| compound | system | functional | remark | result |
|---|---|---|---|---|
| hfac ligand loss on Ru(0001) (RuO(hfac)* → RuO* + hfac*) | hfac: hexafluoroacetylacetonate | optB88-vdW//rev-vdW-DF2 | this method puts whole depositions too far uphill | surface reaction energy ΔE, each adsorbate in its own cell 0.12 eV |
| one He atom on free-standing graphene with a single C vacancy | - | RPBE-D3(0) on r2SCAN+rVV10 geometries | r2SCAN+rVV10 missed its lab check on the few such cases measured; assumes that the spin changes freely; partly strain, at r2SCAN+rVV10's lattice constant | energy barrier Eb for crossing the membrane from the physisorption well 3.59 eV |
| α-cristobalite SiO₂(101) surface with 4.9 single silanol groups per nm² | band of the bend of OH bonded to Hf and Si (one mode per cell) at the reacting site after the step Hf-O-H* + HfCl4 → Hf-O-HfCl3* + HCl (earlier: HfCl4 binds at O-H and loses Cl as HCl, then H2O replaces the grafted group's Cl with OH, releasing HCl (three times)), 1.6 nm² per periodic cell | r2SCAN+rVV10 | not checked against measurements; the product may have lower forms | IR intensity per cell from the dynamic dipole normal to the surface 130 km/mol |
| an adlayer of CH3 on Si-terminated hexagonal MoSi2(10-11) | 1.07 nm² cell | RPBE//rev-vdW-DF2 | not checked against measurements; lies above a mixture of thinner and denser layers in rev-vdW-DF2 | ΔE_ads per adsorbate (mean, 7.5 nm^-2, negative = exothermic) -1.66 eV |
| amorphous oxide with a metal composition of In:Ga:Zn = 4:2:3 | O atom (bonded to 2 In and 2 Ga; 3.03 Å from the defect) at an O vacancy holding one H (charge -1; as H on metal; the missing O was bonded to 2 In and 1 Ga; nearest metals Ga at 1.7 Å, In at 2.1 Å, Zn at 2.7 Å, In at 3.4 Å and Zn at 3.5 Å) | DFT (r2SCAN) | such values missed their lab check; a learned potential made the glass; it may ionize in a larger cell; metals trap two of the electrons, and in HSE06 such forms are almost never as stable as charge +1; includes a lasting rearrangement of the glass | ¹⁷O quadrupolar coupling constant C_Q 4.48 MHz; quadrupole asymmetry parameter η 0.39 |
| one Ta atom on free-standing single-layer h-BN with a tetravacancy (one N and its three neighbours) having 6 H-terminated rim atoms, one H each | transition state for permeation through the layer | r2SCAN+rVV10 | - | distance from the sheet's mid-plane 0.00 angstrom; QTAIM charge of Ta 0.49 e; μ_Ta (Hirshfeld) 2.36 μ_B; total magnetic moment 3 μ_B; minimum Ta–N separation 2.11 angstrom; energy cost of deforming the sheet 2.00 eV |
| OH-terminated amorphous TiO₂ (4.1 OH nm⁻²) | reaction Ru(cymene)(chd) → Ru(cymene)* + chd (Ru(cymene)(chd) = (1,3-cyclohexadiene)(p-cymene)ruthenium), in-plane cell area 1.46 nm² | rev-vdW-DF2//r2SCAN+rVV10 | r2SCAN+rVV10 missed its lab check on barriers; a higher saddle may lie on the way; a lower path may exist; a spin crossing wasn't calculated; one patch of a glass that a learned potential made; the saddle covers only part of the step | activation barrier from the adsorbed state 1.93 eV; transition-state energy relative to the separated reactants 0.80 eV |
| an antiparallel bilayer of CdI2-type CaCl2 on InSe in AbbA BaC stacking | sites lettered from the bottom, anions in capitals, strained to a common lattice | rev-vdW-DF2 with spin-orbit coupling | not checked against measurements | E_VBM relative to the top-surface vacuum level, at k = Γ + 0.19(K − Γ) -6.054 eV; contribution of layer 1 from the bottom to the valence band maximum 96 %; contribution of layer 2 from the bottom to the valence band maximum 4 %; energy of the conduction band bottom at the zone centre with the top-side vacuum level set to zero -4.608 eV; layer-projected weight of the conduction band minimum (CBM) on layer 1 from the bottom 97 %; layer-projected weight of the conduction band minimum (CBM) on layer 2 from the bottom 3 % |